crystal & case & functional & remark & mean length of the stretching bonds [Å] \\
\hline
H-covered Si(001)-2×1 & band of the Si-H stretch of SiH2 bonded to two Si (the higher in wavenumber of 2 such; one mode per cell) at the reacting site before the step H* + H* → H2(g) (with one atom from each of two neighbouring top atoms that aren't dimerised (SiH-H and GeH-H); each site atom also has an outer H), 2.4 nm² cell & rev-vdW-DF2 & - & 1.498 \\
β-Si$_{3}$N$_{4}$(0001) covered with NH$_{2}$ (6.0 nm⁻²) and NH (6.0 nm⁻²) & band of the N-H stretch of NH bonded to two Si (one mode per cell) at the reacting site after the step N-HfCl3* + NH3 → N-HfCl2(NH2)* + HCl (earlier: HfCl4 binds at N-H and loses Cl as HCl), lateral cell size 1.5 nm² & DFT-PBEsol & the product may have lower forms & 1.029 \\